First-principles data

α-cristobalite SiO2(101) with 4.9 single silanols per nm², band of the antisymmetric N-H stretch of weakly hydrogen-bonded NH2 bonded to N (one mode per cell) at the reacting site after the step O-MoCl4* + N2H4 → O-MoCl3(NHNH2)* + HCl (earlier: MoCl5 binds at O-H and loses Cl as HCl), 1.6 nm² cell by PBEsol (remark: the product may have lower forms) -> mean length of the stretching bonds 1.024 Å